{"compound": "interstitially incorporated In in amorphous Al₃O₃N", "system": "charge: +1, configurational average over supercells", "method": "HSE06 on r2SCAN geometries", "remark": "not checked against measurements; a learned potential made the glass", "overall barrier to travel 10 Å from the most stable position [eV]": 3.64}
{"compound": "interstitial Cu solute atom in organically modified silicate glass (SiCOH) with two methyl groups to every three Si", "system": "charge: 0, configurational average over supercells", "method": "HSE06 on r2SCAN geometries", "remark": "not checked against measurements; the glass is a bond-switching model; charge or spin leaves the guest in some cells; a lower path may be missing", "overall barrier to travel 10 Å from the most stable position [eV]": 1.21}
{"compound": "an extra La atom in amorphous Ta2O5", "system": "charge +3, mean over cells", "method": "r2SCAN+rVV10 on r2SCAN geometries", "remark": "not checked against measurements; a learned potential made the glass; a lower path may be missing", "overall barrier to travel 10 Å from the most stable position [eV]": 3.40}
{"compound": "interstitially incorporated Cu in amorphous LaAlO₃", "system": "charge: 0, configurational average over supercells", "method": "HSE06 on r2SCAN geometries", "remark": "not checked against measurements; a learned potential made the glass; charge or spin leaves the guest in some cells", "overall barrier to travel 10 Å from the most stable position [eV]": 1.49}
{"compound": "interstitially incorporated Al in amorphous LaAlO₃", "system": "charge: +3, configurational average over supercells", "method": "PBEsol on r2SCAN geometries", "remark": "not checked against measurements; a learned potential made the glass; a lower path may be missing", "overall barrier to travel 10 Å from the most stable position [eV]": 3.17}
{"compound": "a-C:H (36% H) containing one added K atom", "system": "charge: +1, configurational average over supercells", "method": "r2SCAN+rVV10 on r2SCAN geometries", "remark": "not checked against measurements; the glass is a bond-switching model; a lower path may be missing", "overall barrier to travel 10 Å from the most stable position [eV]": 1.46}
{"compound": "interstitially incorporated Ru in amorphous Al₃O₃N", "system": "charge: +1, configurational average over supercells", "method": "PBEsol on r2SCAN geometries", "remark": "not checked against measurements; a learned potential made the glass", "overall barrier to travel 10 Å from the most stable position [eV]": 2.60}
{"compound": "additional Ru atom in F-doped silica glass (SiOF) with 7% F", "system": "charge: +1, configurational average over supercells", "method": "DD-PBE0 on r2SCAN geometries", "remark": "not checked against measurements; the glass is a bond-switching model", "overall barrier to travel 10 Å from the most stable position [eV]": 0.49}